wurtzite AlN in P63mc, Mg on Al's site next to S on N's site, charge 0, atom: S with 3 Al at 2.19 Å and 1 Mg at 2.34 Å, part of the defect / r²SCAN / QTAIM atomic charge of S in the ground state -1.66 e
2H-MoS2, complex of H in an interstitial position and Ti on the Mo site, 2H structure, lattice parameters fixed at measured values, net charge -1 / r²SCAN / q_Bader(S) for one atom 0.8 Å from the defect center -0.51 e / mean QTAIM charge q(S) of 2 atoms 2.5 Å from the centre of the defect -0.74 e / q_Bader(S) for one atom 3.0 Å from the defect center -0.73 e / q_Bader(S) for one atom 3.4 Å from the defect center -0.64 e / mean QTAIM charge q(Mo) of 2 atoms 3.6 Å from the centre of the defect 1.23 e / S Bader charge averaged over 2 atoms of the type with the lower signed value among 2 types 3.9 Å from the defect center -0.72 e